Relaxed structures from a DFT study of In at the (10-13)[1-210] symmetric tilt grain boundary in hcp Ru

They can include metastable forms and reference structures, such as a clean host or a free molecule. Learned potentials proposed many of the starting structures, and made any amorphous part.

A slab (InRu132), relaxed in r2SCAN with the first 18 atoms held:
133
Lattice="8.1123 0 0 4.0562 8.2173 0 0 0 38.53" pbc="T T F"
Ru 3.381 5.483 18.54
Ru 6.085 5.483 18.54
Ru 8.789 5.483 18.54
Ru 2.029 1.065 18.611
Ru 4.733 1.065 18.611
Ru 7.437 1.065 18.611
Ru 2.029 3.547 19.868
Ru 4.733 3.547 19.868
Ru 7.437 3.547 19.868
Ru 4.733 7.319 19.875
Ru 7.437 7.319 19.875
Ru 10.141 7.319 19.875
Ru 2.029 1.07 21.126
Ru 4.733 1.07 21.126
Ru 7.437 1.07 21.126
Ru 3.381 5.483 21.204
Ru 6.085 5.483 21.204
Ru 8.789 5.483 21.204
In 8.785 6.633 5.197
Ru 2.027 0.898 6.485
Ru 4.736 0.903 6.457
Ru 7.444 0.897 6.485
Ru 7.429 4.646 6.664
Ru 10.151 4.648 6.664
Ru 4.734 4.66 6.689
Ru 4.733 7.174 7.544
Ru 7.406 7.163 7.579
Ru 10.174 7.163 7.579
Ru 3.387 2.714 7.72
Ru 6.083 2.714 7.722
Ru 8.791 2.708 7.696
Ru 3.379 5.118 8.781
Ru 6.089 5.117 8.781
Ru 8.79 5.114 8.768
Ru 2.025 0.665 8.992
Ru 4.734 0.657 8.977
Ru 7.443 0.665 8.991
Ru 2.032 3.118 9.987
Ru 4.733 3.113 9.993
Ru 7.434 3.119 9.987
Ru 4.734 6.901 10.198
Ru 7.433 6.891 10.192
Ru 10.146 6.891 10.192
Ru 0.678 1.117 11.211
Ru 3.384 1.117 11.204
Ru 6.083 1.117 11.204
Ru 3.379 4.876 11.401
Ru 6.086 4.877 11.4
Ru 8.789 4.874 11.39
Ru 6.086 7.316 12.408
Ru 8.79 7.317 12.409
Ru 11.494 7.316 12.407
Ru 2.029 2.889 12.628
Ru 4.733 2.889 12.632
Ru 7.437 2.888 12.628
Ru 4.733 5.337 13.646
Ru 7.439 5.336 13.645
Ru 10.14 5.336 13.645
Ru 0.677 0.892 13.838
Ru 3.381 0.891 13.837
Ru 6.085 0.891 13.837
Ru 3.38 3.334 14.868
Ru 6.087 3.334 14.868
Ru 8.79 3.333 14.867
Ru 6.084 7.101 15.045
Ru 8.788 7.101 15.043
Ru 11.493 7.101 15.045
Ru 2.029 1.335 16.025
Ru 4.733 1.337 16.025
Ru 7.437 1.335 16.025
Ru 4.732 5.094 16.295
Ru 7.437 5.094 16.295
Ru 10.14 5.094 16.295
Ru 10.141 7.535 17.25
Ru 4.733 7.536 17.251
Ru 7.437 7.535 17.25
Ru 3.379 3.081 17.548
Ru 6.084 3.081 17.548
Ru 8.788 3.081 17.549
Ru 3.379 3.079 22.199
Ru 6.083 3.079 22.199
Ru 8.788 3.079 22.2
Ru 4.733 7.538 22.492
Ru 7.437 7.538 22.492
Ru 10.141 7.538 22.492
Ru 4.733 5.104 23.445
Ru 7.437 5.104 23.445
Ru 10.141 5.104 23.445
Ru 2.029 1.346 23.711
Ru 4.733 1.346 23.711
Ru 7.437 1.346 23.711
Ru 6.085 7.11 24.688
Ru 8.789 7.11 24.688
Ru 11.494 7.11 24.688
Ru 3.381 3.345 24.87
Ru 6.086 3.345 24.87
Ru 8.79 3.345 24.87
Ru 0.676 0.889 25.909
Ru 3.381 0.889 25.909
Ru 6.085 0.889 25.909
Ru 4.733 5.324 26.107
Ru 7.438 5.324 26.107
Ru 10.142 5.324 26.107
Ru 2.029 2.882 27.116
Ru 4.733 2.882 27.116
Ru 7.437 2.882 27.116
Ru 6.086 7.332 27.327
Ru 8.79 7.332 27.327
Ru 11.494 7.332 27.327
Ru 3.382 4.897 28.337
Ru 6.086 4.897 28.337
Ru 8.79 4.897 28.337
Ru 0.677 1.12 28.54
Ru 3.381 1.12 28.54
Ru 6.085 1.12 28.54
Ru 4.734 6.872 29.543
Ru 7.438 6.872 29.543
Ru 10.142 6.872 29.543
Ru 2.03 3.127 29.729
Ru 4.734 3.127 29.729
Ru 7.438 3.127 29.729
Ru 2.031 0.726 30.813
Ru 4.735 0.726 30.813
Ru 7.439 0.726 30.813
Ru 3.381 5.176 30.998
Ru 6.086 5.176 30.998
Ru 8.79 5.176 30.998
Ru 3.381 2.685 31.824
Ru 6.086 2.685 31.824
Ru 8.79 2.684 31.824
Ru 4.735 7.115 32.036
Ru 7.439 7.115 32.036
Ru 10.143 7.115 32.036

A slab (InRu131), relaxed in r2SCAN with the first 18 atoms held:
132
Lattice="8.1123 0 0 4.0562 8.2173 0 0 0 38.53" pbc="T T F"
Ru 3.381 5.483 18.54
Ru 6.085 5.483 18.54
Ru 8.789 5.483 18.54
Ru 2.029 1.065 18.611
Ru 4.733 1.065 18.611
Ru 7.437 1.065 18.611
Ru 2.029 3.547 19.868
Ru 4.733 3.547 19.868
Ru 7.437 3.547 19.868
Ru 4.733 7.319 19.875
Ru 7.437 7.319 19.875
Ru 10.141 7.319 19.875
Ru 2.029 1.07 21.126
Ru 4.733 1.07 21.126
Ru 7.437 1.07 21.126
Ru 3.381 5.483 21.204
Ru 6.085 5.483 21.204
Ru 8.789 5.483 21.204
Ru 2.029 0.895 6.491
Ru 4.733 0.895 6.491
Ru 7.437 0.895 6.491
Ru 4.731 4.678 6.7
Ru 7.435 4.678 6.7
Ru 10.139 4.678 6.7
Ru 4.732 7.171 7.526
Ru 7.436 7.171 7.526
Ru 10.14 7.171 7.526
Ru 3.381 2.721 7.714
Ru 6.085 2.721 7.714
Ru 8.789 2.721 7.714
Ru 3.38 5.123 8.792
Ru 6.084 5.123 8.793
Ru 8.788 5.123 8.793
Ru 2.027 0.652 8.984
Ru 4.732 0.652 8.984
Ru 7.436 0.652 8.984
Ru 2.027 3.119 9.992
Ru 4.731 3.119 9.992
Ru 7.435 3.119 9.992
Ru 4.732 6.898 10.189
Ru 7.436 6.898 10.189
Ru 10.14 6.898 10.189
Ru 0.676 1.118 11.205
Ru 3.38 1.118 11.205
Ru 6.084 1.118 11.205
Ru 3.379 4.874 11.405
Ru 6.083 4.874 11.405
Ru 8.787 4.874 11.405
Ru 6.084 7.314 12.405
Ru 8.788 7.314 12.405
Ru 11.492 7.314 12.405
Ru 2.027 2.89 12.631
Ru 4.731 2.89 12.631
Ru 7.435 2.89 12.631
Ru 4.732 5.337 13.648
Ru 7.436 5.337 13.648
Ru 10.14 5.337 13.648
Ru 0.676 0.89 13.833
Ru 3.38 0.89 13.834
Ru 6.084 0.89 13.833
Ru 3.38 3.334 14.868
Ru 6.084 3.334 14.868
Ru 8.788 3.334 14.868
Ru 6.083 7.103 15.046
Ru 8.787 7.103 15.046
Ru 11.491 7.103 15.046
Ru 2.028 1.336 16.024
Ru 4.732 1.336 16.024
Ru 7.436 1.337 16.024
Ru 4.732 5.094 16.296
Ru 7.436 5.095 16.297
Ru 10.14 5.094 16.296
Ru 4.732 7.535 17.25
Ru 7.437 7.536 17.25
Ru 10.141 7.535 17.25
Ru 3.379 3.081 17.549
Ru 6.083 3.081 17.549
Ru 8.787 3.081 17.549
Ru 3.38 3.082 22.193
Ru 6.084 3.079 22.199
Ru 8.787 3.079 22.199
Ru 4.733 7.54 22.493
Ru 7.437 7.539 22.491
Ru 10.142 7.54 22.493
Ru 4.732 5.106 23.443
Ru 7.437 5.105 23.445
Ru 10.142 5.106 23.443
Ru 2.028 1.35 23.708
Ru 4.734 1.35 23.709
Ru 7.437 1.346 23.715
Ru 6.086 7.112 24.685
Ru 8.788 7.111 24.685
Ru 11.493 7.112 24.69
Ru 3.381 3.341 24.876
Ru 6.086 3.347 24.867
Ru 8.79 3.347 24.867
Ru 0.676 0.883 25.915
Ru 3.381 0.896 25.906
Ru 6.085 0.883 25.915
Ru 4.736 5.329 26.102
Ru 7.437 5.326 26.105
Ru 10.139 5.329 26.103
Ru 2.029 2.887 27.118
Ru 4.732 2.886 27.119
Ru 7.437 2.882 27.113
Ru 6.085 7.333 27.322
Ru 8.792 7.333 27.322
Ru 11.494 7.329 27.335
Ru 3.381 4.893 28.335
Ru 6.09 4.901 28.338
Ru 8.784 4.902 28.338
Ru 0.677 1.118 28.535
Ru 3.381 1.116 28.543
Ru 6.085 1.118 28.535
Ru 4.746 6.874 29.544
Ru 7.437 6.912 29.537
Ru 10.129 6.874 29.544
Ru 2.013 3.144 29.735
Ru 4.749 3.145 29.736
Ru 7.437 3.124 29.739
Ru 7.438 0.72 30.811
Ru 2.036 0.75 30.76
Ru 4.728 0.751 30.76
Ru 6.07 5.113 30.945
Ru 8.806 5.114 30.945
Ru 3.381 5.174 30.991
Ru 3.381 2.695 31.819
Ru 6.093 2.664 31.848
Ru 8.781 2.665 31.848
Ru 4.662 7.116 32.045
Ru 10.213 7.116 32.045
In 7.438 7.107 32.475

A slab (InRu131), relaxed in r2SCAN with the first 18 atoms held:
132
Lattice="8.1123 0 0 4.0562 8.2173 0 0 0 38.53" pbc="T T F"
Ru 3.381 5.483 18.54
Ru 6.085 5.483 18.54
Ru 8.789 5.483 18.54
Ru 2.029 1.065 18.611
Ru 4.733 1.065 18.611
Ru 7.437 1.065 18.611
Ru 2.029 3.547 19.868
Ru 4.733 3.547 19.868
Ru 7.437 3.547 19.868
Ru 4.733 7.319 19.875
Ru 7.437 7.319 19.875
Ru 10.141 7.319 19.875
Ru 2.029 1.07 21.126
Ru 4.733 1.07 21.126
Ru 7.437 1.07 21.126
Ru 3.381 5.483 21.204
Ru 6.085 5.483 21.204
Ru 8.789 5.483 21.204
In 7.441 4.686 6.232
Ru 2.031 0.885 6.469
Ru 4.745 0.884 6.469
Ru 7.445 0.879 6.504
Ru 4.684 4.667 6.684
Ru 10.199 4.669 6.685
Ru 4.735 7.16 7.542
Ru 10.149 7.16 7.542
Ru 7.442 7.217 7.583
Ru 3.387 2.717 7.719
Ru 6.081 2.685 7.746
Ru 8.804 2.686 7.745
Ru 3.387 5.134 8.82
Ru 6.104 5.134 8.801
Ru 8.78 5.135 8.8
Ru 7.442 0.641 8.987
Ru 2.017 0.677 8.967
Ru 4.756 0.676 8.967
Ru 2.03 3.123 9.994
Ru 4.741 3.124 9.995
Ru 7.441 3.121 9.982
Ru 4.742 6.899 10.202
Ru 7.441 6.886 10.177
Ru 10.141 6.899 10.202
Ru 0.681 1.115 11.205
Ru 3.385 1.119 11.201
Ru 6.09 1.114 11.205
Ru 3.385 4.874 11.407
Ru 6.093 4.882 11.409
Ru 8.789 4.882 11.409
Ru 6.092 7.324 12.409
Ru 8.79 7.324 12.409
Ru 11.497 7.317 12.413
Ru 2.031 2.892 12.635
Ru 4.736 2.892 12.635
Ru 7.44 2.892 12.628
Ru 4.736 5.338 13.649
Ru 7.44 5.332 13.635
Ru 10.145 5.338 13.649
Ru 0.679 0.892 13.836
Ru 3.384 0.886 13.822
Ru 6.088 0.892 13.836
Ru 3.383 3.34 14.87
Ru 6.088 3.335 14.867
Ru 8.792 3.335 14.866
Ru 11.495 7.104 15.048
Ru 6.087 7.106 15.051
Ru 8.79 7.105 15.05
Ru 2.031 1.34 16.027
Ru 4.735 1.34 16.026
Ru 7.439 1.337 16.024
Ru 4.735 5.097 16.296
Ru 7.438 5.097 16.293
Ru 10.141 5.097 16.296
Ru 7.438 7.536 17.25
Ru 4.734 7.537 17.251
Ru 10.143 7.537 17.251
Ru 3.381 3.078 17.542
Ru 6.085 3.081 17.548
Ru 8.788 3.081 17.547
Ru 3.379 3.079 22.198
Ru 6.083 3.079 22.198
Ru 8.788 3.079 22.198
Ru 4.733 7.538 22.492
Ru 7.437 7.537 22.492
Ru 10.141 7.537 22.492
Ru 4.733 5.103 23.445
Ru 7.437 5.102 23.445
Ru 10.141 5.102 23.445
Ru 2.029 1.344 23.711
Ru 4.733 1.345 23.711
Ru 7.437 1.345 23.711
Ru 6.086 7.107 24.687
Ru 8.79 7.108 24.687
Ru 11.494 7.107 24.687
Ru 3.382 3.343 24.869
Ru 6.086 3.343 24.869
Ru 8.79 3.343 24.869
Ru 0.677 0.886 25.908
Ru 3.381 0.886 25.908
Ru 6.085 0.886 25.908
Ru 4.734 5.321 26.107
Ru 7.438 5.322 26.106
Ru 10.142 5.321 26.107
Ru 2.03 2.879 27.115
Ru 4.734 2.879 27.115
Ru 7.438 2.879 27.115
Ru 6.086 7.329 27.326
Ru 8.79 7.329 27.326
Ru 11.495 7.329 27.326
Ru 3.382 4.894 28.336
Ru 6.086 4.894 28.336
Ru 8.79 4.894 28.336
Ru 0.677 1.117 28.539
Ru 3.381 1.117 28.539
Ru 6.086 1.117 28.539
Ru 4.734 6.868 29.542
Ru 7.438 6.868 29.542
Ru 10.143 6.868 29.542
Ru 2.03 3.124 29.727
Ru 4.734 3.124 29.727
Ru 7.439 3.124 29.727
Ru 2.031 0.722 30.811
Ru 4.736 0.722 30.811
Ru 7.44 0.722 30.811
Ru 3.382 5.172 30.996
Ru 6.086 5.172 30.996
Ru 8.79 5.172 30.996
Ru 3.382 2.681 31.823
Ru 6.086 2.681 31.823
Ru 8.79 2.681 31.823
Ru 4.736 7.112 32.035
Ru 7.44 7.112 32.035
Ru 10.144 7.112 32.035
